Calculated properties

Within r²SCAN on HSE06 geometries, zinc incorporated on the lanthanum sublattice in hexagonal La2O3 (charge -2, spin 1/2, about Cs symmetry, nucleus: La with 7 O at 2.39 to 2.73 Å, 5.54 Å from the atom with the most spin) (remark: this charge is never the stable one; the isotropic part lacks core polarization) is found to have an isotropic hyperfine constant a_iso of ¹³⁹La of 27.6 MHz and an anisotropic ¹³⁹La hyperfine coupling constant b (A∥ = a + 2b) of 0.98 MHz.